Simulation summary

the bond scission of adsorbed SiCl<sub>3</sub>CH<sub>3</sub> that gives SiCl<sub>2</sub>CH<sub>3</sub>* and Cl* on nickel (111) was studied in harmonic transition-state theory on RPBE//rev-vdW-DF2, where its base-10 logarithm of the per-site reverse rate constant in s⁻¹ at 300 °C and unit coverages equals -1.6 and its base-10 logarithm of the reactive sticking coefficient at 300 °C equals -15.5.
Tricarbonyl(trimethylenemethane)ruthenium adsorbed on a full inhibitor layer of (3-aminopropyl)triethoxysilane (bound by APTES + H* → SiC7H18NO2* + C2H6O; 1.4 per nm²) on amorphous SiO<sub>2</sub> with 4.1 OH/nm² (1.45 nm² slab cell, gas phase at 10 Pa) was studied in transition-state theory on HSE06-D3(BJ)//r²SCAN+rVV10 (remark: not checked against measurements; one patch of a glass that a learned potential made; the slab has a lower form; with estimated vibrations), where its log10 θ<sub>eq</sub> of the intact molecule at 250 °C, neglecting reactions equals -8.3.